Simulation summary

clean TiN(100) surface, bis(ethylcyclopentadienyl)ruthenium adsorbed on a full inhibitor layer of acetone (bound by acetone → C3H5O* + ½ H2; 3.4 per nm²), surface cell area 1.78 nm² by transition-state theory on optB88-vdW//r2SCAN+rVV10 (remark: not checked against measurements; with estimated vibrations) → activation energy for molecular desorption from the Arrhenius equation at 250 °C 0.77 eV, log10(k_des/s⁻¹) for molecular desorption at 150 °C 9.0, log10(k_des/s⁻¹) for molecular desorption at 250 °C 10.8, log10(k_des/s⁻¹) for molecular desorption at 350 °C 12.0
amorphous SiO2 surface with an OH density of 4.1 nm⁻², reaction O-[C5H10F3Si]* + HfCl4 → O-HfCl3* + [C5H10F3Si]Cl at a full inhibitor layer of (dimethylamino)dimethyl(3,3,3-trifluoropropyl)silane (bound by SiMe2(C2H4CF3)(NMe2) + H* → SiC5H10F3* + C2H7N; 2.1 per nm²), less one molecule per cell,, surface cell area 1.45 nm² by optB88-vdW//r2SCAN+rVV10 (remark: not checked against measurements; one patch of a glass that a learned potential made; the slab has a lower form) → energy of the transition state with respect to the separated reactants 0.25 eV, activation energy Ea referenced to the adsorbed state 1.25 eV, reaction energy with the products still adsorbed, referenced to the separated reactants -0.89 eV, reaction energy from the separated reactants to the separated products 0.02 eV
amorphous HfO2 surface with an OH density of 6.7 nm⁻², reaction Hf(NMe2)4 → HfC8H24N4(H)* (in which the surface's O-H bond parts, with what it took from the surface in brackets; Hf(NMe2)4 = tetrakis(dimethylamido)hafnium) at a full inhibitor layer of 1,2-ethanedithiol (bound by ethanedithiol + OH* → C2H5S2* + H2O; 3.3 per nm²), 1.19 nm² supercell, gas pressure 10 Pa by transition-state theory on HSE06-D3(BJ)//r2SCAN+rVV10 (remark: not checked against measurements; one patch of a glass that a learned potential made; other bonds change too; the product can fall back, so it assumes a further step that takes 1 s; with estimated vibrations) → common logarithm of the net per-site reaction rate in s⁻¹ at 150 °C, competition from other reactions ignored -6.8, common logarithm of the net per-site reaction rate in s⁻¹ at 250 °C, competition from other reactions ignored -9.5, common logarithm of the net per-site reaction rate in s⁻¹ at 350 °C, competition from other reactions ignored -11.3
pristine Ru(0001), reaction [C3H3N2]* + Ru(tmm)(CO)3 → [C3H3N2]Ru(tmm)(CO)2* + CO (Ru(tmm)(CO)3 = tricarbonyl(trimethylenemethane)ruthenium) at a full inhibitor layer of imidazole (bound by imidazole → C3H3N2* + ½ H2; 4.4 per nm²), less one molecule per cell,, 1.57 nm² supercell, gas pressure 10 Pa by transition-state theory on optB88-vdW//r2SCAN+rVV10 (remark: not checked against measurements; from a constrained structure, not a true saddle; other bonds change too; the top may be a constrained point on the way into the layer; with estimated vibrations) → common logarithm of the net per-site reaction rate in s⁻¹ at 150 °C, competition from other reactions ignored -11.6, common logarithm of the net per-site reaction rate in s⁻¹ at 250 °C, competition from other reactions ignored -9.7, common logarithm of the net per-site reaction rate in s⁻¹ at 350 °C, competition from other reactions ignored -8.3